{"formula": "cobalt monosilicide (CoSi)", "sg": "R-3m", "xc": "mBEEF", "volume [Å³/atom]": 10.4}
{"formula": "Fe9Se2S6", "sg": "I4/mmm", "xc": "DFT (PBEsol)", "N(E) within ~0.4 eV of EF [states/eV per atom]": 1.007, "spin polarisation in the vicinity of the Fermi level [%]": -51.78, "maximum local spin moment [μ_B]": 1.094}
{"formula": "MgGeNb2O8", "sg": "Cm", "xc": "PBEsol0", "theoretical largest eigenvalue gap in the neighborhood of the Fermi level [eV]": 5.548, "theoretical HOMO-LUMO gap [eV]": 5.548}
{"formula": "SnGe6", "sg": "P-1", "case": "Si_Sn center, 1 out of 4", "xc": "r2SCAN meta-GGA", "remark": "doubtful: it includes the strain energy of another functional's geometry", "substitution energy [eV]": -0.11}
{"formula": "Au3In4Sb2", "sg": "P3m1", "case": "neutral In interstitial, 36-atom cell, from the pure elements", "xc": "BEEF-vdW", "remark": "doubtful: it includes the strain energy of another functional's geometry", "energy of formation [eV]": 1.86}
{"formula": "Ba3ZrTi2O9", "sg": "P-3m1", "case": "Zr_Ba (q = 0) center (site 2 of 2), 30-site supercell, all Δμ = 0 relative to the elemental phases", "xc": "r2SCAN meta-GGA", "remark": "doubtful: the cell's symmetry or starting geometry may have kept it from a lower structure", "energy of formation [eV]": 4.51}
{"formula": "ZrAg4", "case": "(001) thin film, approximately 14 Å thick, {110} in cubic notation, with gold replacing the outermost silver", "xc": "HSE12+SOC", "WF [eV]": 3.91}
{"formula": "WRu3Si2", "sg": "P4/mmm", "xc": "HSE06 hybrid DFT", "C33 [GPa]": 524.2, "C44 [GPa]": 104.8, "Poisson's ratio (Voigt–Reuss–Hill average)": 0.306}
{"formula": "CaMg5P4", "sg": "P-3m1", "case": "neutral Mg vacancy (site 1 of 3), 40-atom cell, from the pure elements", "xc": "r2SCAN meta-GGA", "energy of formation [eV]": 3.78}
{"formula": "Ti2GaC(11-20) surface", "sg": "R3m", "case": "t_film = 4.6 Å", "xc": "optB88-vdW", "remark": "doubtful: it includes the strain energy of another functional's geometry", "surface energy γ [J/m^2]": 2.48}
{"formula": "Zn3Se2Te", "sg": "P3m1", "case": "Te_i (q = 0) center, 48-site supercell, all Δμ = 0 relative to the elemental phases", "xc": "SevenNet-l3i5 (machine-learned potential)", "energy of formation [eV]": 2.40}
{"formula": "scandium orthoniobate (ScNbO4)", "sg": "C2/m", "case": "Cd_Sc center, 1 out of 6", "xc": "r2SCAN meta-GGA", "net spin magnetisation per cell [μ_B]": 1, "maximum local spin moment [μ_B]": 0.221}
{"formula": "ordered Ta0.5Nb0.5C", "sg": "R-3m", "case": "N_C center (next to 6 Ta), doped with 6.25% nitrogen", "xc": "r2SCAN meta-GGA", "N(E) within ~0.4 eV of EF [states/eV per atom]": 0.319}
{"formula": "ZrPtGa", "sg": "P6_3/mmc", "case": "V_Pt (q = 0) center, 36-atom supercell", "xc": "HISS", "N(E) within ~0.4 eV of EF [states/eV per atom]": 0.445}
{"formula": "YSc2ZrSb2", "sg": "I4mm", "xc": "MACE-MPA-0 (machine-learned potential)", "C44 [GPa]": 34.82, "Poisson's ratio (Voigt–Reuss–Hill average)": 0.279, "longitudinal wave velocity of the polycrystalline aggregate [km/s]": 4.610, "vt (polycrystal) [km/s]": 2.552, "θD from elastic constants [K]": 292.7}
{"formula": "PtSiS", "sg": "Pca2_1", "xc": "WC", "me* [m0]": 0.28}
{"formula": "ZrWMo2S8", "sg": "P3m1", "case": "V_S (q = 0) center (site 8 of 8), 36-site supercell, all Δμ = 0 relative to the elemental phases", "xc": "rVV10", "energy of formation [eV]": 2.45}
{"formula": "ZrTiC2", "sg": "R-3m", "case": "(11-20) surface, 4.8 Å film", "xc": "DFT (PBEsol)", "WF [eV]": 3.70}
{"formula": "NaHgPO4", "sg": "Cmcm", "case": "Ge_P center, 1 out of 4", "xc": "HSE06 hybrid DFT", "remark": "doubtful: it includes the strain energy of another functional's geometry", "substitution energy [eV]": 6.00}
{"formula": "ZrNi5B2", "sg": "Immm", "xc": "PET-OMat-S (machine-learned potential)", "formation energy [eV per atom]": -0.44}
{"formula": "SrAgZn2In(100) surface", "sg": "Imm2", "case": "t_film = 6.5 Å", "xc": "DFT (PBEsol)", "WF [eV]": 3.51}
{"formula": "Ga2Ge2O7", "sg": "C2/m", "case": "(010) surface, 12.8 Å film", "xc": "HSE06 hybrid DFT", "theoretical min. direct gap [eV]": 4.597}
{"formula": "ScPtAl", "sg": "Pnma", "case": "(001) surface, 7.5 Å film", "xc": "optPBE-vdW", "theoretical energy band gap [eV]": 0.00}
{"formula": "CuBi", "sg": "Pmma", "case": "nanosheet, 1L", "xc": "DFT-LDA", "formation energy [eV per atom]": 0.15}
{"formula": "gadolinium disulfide (GdS2)", "sg": "P2_1/c", "case": "(001) surface, t_film = 7.8 Å", "xc": "DFT (PBEsol)", "mean nearest-neighbour (NN) spacing [angstrom]": 2.456, "slab thickness d between the centres of the outermost atoms [angstrom]": 6.536, "shortest interatomic distance [angstrom]": 2.128}
{"formula": "ordered Ga0.4Al0.6As0.2Sb0.8(010) surface", "sg": "Cm", "case": "t_film = 6.4 Å", "xc": "DFT-LDA", "ionization energy [eV]": 5.08}
{"formula": "Ba2LaAu(110) surface", "sg": "P4mm", "case": "t_film = 8.3 Å", "xc": "HSE06 hybrid DFT", "remark": "doubtful: it includes the strain energy of another functional's geometry", "surface energy γ [J/m^2]": 0.40}
{"formula": "Ir3Ni", "sg": "Pmmm", "case": "(110) surface, 4.4 Å film", "xc": "DFT-LDA", "theoretical energy band gap [eV]": 0.00}
{"formula": "Mg3Sc4Ru(110) surface", "sg": "P4/mmm", "case": "t_film = 11.4 Å", "xc": "r2SCAN meta-GGA", "WF [eV]": 3.56}
{"formula": "MnRh2Ga", "sg": "P4/mmm", "case": "Al substituting for Ga, 1 in 8", "xc": "r2SCAN meta-GGA", "N(E) within ~0.4 eV of EF [states/eV per atom]": 0.472, "spin polarisation in the vicinity of the Fermi level [%]": 44.20, "net spin magnetisation per cell [μ_B]": 35.6, "maximum local spin moment [μ_B]": 3.931}
{"formula": "TaCo4Ga3(100) surface", "sg": "I4/mmm", "case": "t_film = 10.2 Å", "xc": "HSE06 hybrid DFT", "N(E) within ~0.2 eV of EF [states/eV per atom]": 0.276, "spin polarisation in the vicinity of the Fermi level [%]": -3.82, "maximum local spin moment [μ_B]": 1.700}
{"formula": "Fe3Al2", "sg": "Fdd2", "xc": "DFT (PBEsol)", "N(E) within ~0.2 eV of EF [states/eV per atom]": 0.776, "spin polarisation in the vicinity of the Fermi level [%]": -36.68, "maximum local spin moment [μ_B]": 2.085}